rhombohedral Mg2Ti5C3 [#166] | r²SCAN | K_0 116 GPa
cubic Mg4TeS3 [#221] | derived from diffusion Monte Carlo on cohesion (with LDA's fixed nodes) and from the RPA on formation and cohesion (on r2SCAN's orbitals) | cohesive-energy deficit in the random-phase approximation (RPA) 0.15 eV atom⁻¹
orthorhombic BaPt2In4 [#62] | r²SCAN | net spin moment 0.00 μB/atom
orthorhombic ZrNiSi [#62] | the RPA on the bulk modulus (on r2SCAN's orbitals) | bulk modulus K calculated within the RPA 173 GPa
orthorhombic Cu2MgSiSeS3 [#31] | r2SCAN+rVV10 | density 3.85 g/cm^3 | decomposition energy ΔE_d (compound minus competing phases) 23 meV atom⁻¹ | cohesive energy E_c 4.13 eV atom⁻¹
triclinic Ca(H2PO4)2·H2O [#2] | HSE06+D3 | net spin moment 0.00 μB/atom
Ti4GaC2 [R-3m] | r²SCAN | volume per atom 13.4 Å^3/atom
AlSiS [R-3m] | r2SCAN+rVV10 | volume per atom 21.4 Å^3/atom